Calculated properties

We ran r²SCAN on orthorhombic WIn2O6 [P212121] and found that its density is 7.65 g/cm³, its energy above competing phases is 8 meV/atom and its cohesive energy is 5.36 eV/atom.
When monoclinic W3ScN6 [C2/m] (no spin) is calculated with r²SCAN, the density is 9.43 g/cm³, the cohesive energy is 6.32 eV/atom and the states at Fermi level is 0.197 per eV per atom.
We ran r²SCAN on cubic RhMnTe [F-43m] and found that its density is 8.20 g/cm³, its energy above competing phases is 31 meV/atom, its cohesive energy is 4.10 eV/atom and its states at Fermi level is 0.43 per eV per atom.
We ran r2SCAN+rVV10 on tetragonal Hf5Te2 [I4/mmm] and found that its density is 11.30 g/cm³, its energy above competing phases is 28 meV/atom, its cohesive energy is 5.97 eV/atom and its states at Fermi level is 0.45 per eV per atom.
When hexagonal Hf5RbN6 [P-6m2] is calculated with r²SCAN, the density is 11.33 g/cm³, the energy above competing phases is 28 meV/atom, the cohesive energy is 6.82 eV/atom and the states at Fermi level is 0.16 per eV per atom.
When tetragonal GeO2 [I41/amd] is calculated with r²SCAN, the density is 5.60 g/cm³, the energy above competing phases is 83 meV/atom and the cohesive energy is 4.92 eV/atom. As measured, GeO2 (tetragonal, P42/mnm) has a density of 6.3 g/cm³ and a cohesive energy of 4.9919 eV per atom (0 K).
When tetragonal NbHf5Sc2N8 [P4/mmm] is calculated with r²SCAN, the density is 10.81 g/cm³, the energy above competing phases is 41 meV/atom, the cohesive energy is 7.20 eV/atom and the states at Fermi level is 0.30 per eV per atom.
We ran SCAN on YAP (AlYO3) and found that its density is 5.37 g/cm³. As measured, it has a density of 5.35 g/cm³ (perovskite, from unit-cell volume).
When Pt2NiGa [I4/mmm] is calculated with r²SCAN, the density is 15.60 g/cm³, the energy above competing phases is 15 meV/atom, the cohesive energy is 5.17 eV/atom and the states at Fermi level is 0.49 per eV per atom.
When tetragonal SnMgRb2S4 [I-42m] is calculated with r2SCAN+rVV10, the density is 3.48 g/cm³, the energy above competing phases is 13 meV/atom and the cohesive energy is 3.64 eV/atom.
When cubic KSbO3 [Pm-3m] is calculated with r2SCAN+rVV10, the density is 5.62 g/cm³, the energy above competing phases is 71 meV/atom and the cohesive energy is 4.23 eV/atom.
When hexagonal Al2Cu3Ca [P6/mmm] is calculated with r²SCAN, the density is 4.92 g/cm³, the energy above competing phases is 6 meV/atom, the cohesive energy is 3.80 eV/atom and the states at Fermi level is 0.45 per eV per atom.
We ran r²SCAN on monoclinic CuRe23Ti5 [Cm] (no spin) and found that its density is 17.39 g/cm³, its cohesive energy is 7.14 eV/atom and its states at Fermi level is 0.689 per eV per atom.
We ran r²SCAN on rhombohedral Ga11Zn12Cu28 [R3m] and found that its density is 8.42 g/cm³, its energy above competing phases is 37 meV/atom, its cohesive energy is 3.18 eV/atom and its states at Fermi level is 0.16 per eV per atom.
We ran r²SCAN on rhombohedral Be4Pd5P [R-3m] and found that its density is 8.41 g/cm³, its energy above competing phases is 136 meV/atom, its cohesive energy is 4.33 eV/atom and its states at Fermi level is 0.33 per eV per atom.
We ran r²SCAN on ScIn2GaN4 [Pmn21] and found that its density is 5.88 g/cm³, its energy above competing phases is 100 meV/atom and its cohesive energy is 4.51 eV/atom.
When monoclinic InCd2LiS4 [P2/m] is calculated with r²SCAN, the density is 4.15 g/cm³, the energy above competing phases is 80 meV/atom and the cohesive energy is 3.13 eV/atom.
We ran r2SCAN+U on pseudobrookite Ti2MgO5 and found that its density is 3.64 g/cm³ and its energy above competing phases is -1 meV/atom. Experimentally, it has a density of 3.66 g/cm³ (theoretical full density).
When tetragonal Ga11CuOs20Hf14 [I-4] (no spin) is calculated with r²SCAN, the density is 16.12 g/cm³ and the cohesive energy is 6.72 eV/atom.
We ran r²SCAN on tetragonal ThCa4B10C10 [P4/m] and found that its density is 3.84 g/cm³, its energy above competing phases is 0 meV/atom, its cohesive energy is 6.53 eV/atom and its states at Fermi level is 0.12 per eV per atom.
When trigonal Bi2Te2S [P-3c1] is calculated with rev-vdW-DF2, the density is 7.06 g/cm³ and the energy above competing phases is 13 meV/atom. When Bi2Te2S (tetradymite, R-3m) is measured, the density is 7.3 g/cm³ (natural mineral).
When Be8BCl3F16 [Pmm2] is calculated with r²SCAN, the density is 1.54 g/cm³, the energy above competing phases is 21 meV/atom and the cohesive energy is 5.09 eV/atom.
We ran r²SCAN on OsRh2Ir3 [Cmmm] and found that its density is 19.23 g/cm³, its energy above competing phases is 7 meV/atom, its cohesive energy is 6.74 eV/atom and its states at Fermi level is 0.80 per eV per atom.
We ran r²SCAN on monoclinic Ti2NiCuBa4O12 [C2/m] and found that its density is 6.10 g/cm³, its energy above competing phases is 66 meV/atom and its cohesive energy is 5.54 eV/atom.
We ran r²SCAN on monoclinic InAu5Mn [Cm] and found that its density is 15.31 g/cm³, its energy above competing phases is 20 meV/atom, its cohesive energy is 3.43 eV/atom and its states at Fermi level is 0.25 per eV per atom.
We ran r2SCAN+rVV10 on tetragonal Cd14PbTe16 [P-42m] and found that its density is 5.85 g/cm³, its energy above competing phases is 38 meV/atom and its cohesive energy is 2.45 eV/atom.
When monoclinic MoW2TaHfLaS10 [P21/m] is calculated with r2SCAN+rVV10, the density is 6.32 g/cm³, the energy above competing phases is 71 meV/atom and the cohesive energy is 5.86 eV/atom.
When monoclinic Hf2Te11 [C2/m] is calculated with r2SCAN+D4, the density is 6.68 g/cm³, the energy above competing phases is 2 meV/atom and the states at Fermi level is 0.02 per eV per atom.
We ran r2SCAN+U+rVV10 on monoclinic VSbO5 [C2/c] and found that its density is 4.25 g/cm³ and its energy above competing phases is -11 meV/atom.
When Rb2La5In2Te6 [P-3m1] is calculated with r2SCAN+rVV10, the density is 5.67 g/cm³, the cohesive energy is 4.45 eV/atom and the states at Fermi level is 0.142 per eV per atom.
When cubic CuFeTiSb [F-43m] is calculated with r²SCAN, the density is 8.21 g/cm³, the cohesive energy is 3.97 eV/atom and the states at Fermi level is 0.312 per eV per atom.
We ran r2SCAN+rVV10 on tetragonal Sn2SmO3Cl [P4/nmm] and found that its density is 6.42 g/cm³ and its energy above competing phases is 39 meV/atom.